We ran scalar-relativistic PBE0 on a single gas-phase pair of neutral Rh and I atoms (b = 0 trajectory on the lowest electronic state found, as a function of relative translational energy) (remark: not checked against measurements) and found that its minimum approach distance at an energy of 1000 eV is 0.717 Å and its minimum approach distance at an energy of 3000 eV is 0.518 Å.